DFT results

At the r2SCAN level, ZrNbN2 in P3m1 shows a lattice constant a of 3.179 Å, a lattice constant c of 15.58 Å, a density of 7.750 g/cm³ and a mean distance to the nearest neighbour of 2.239 Å.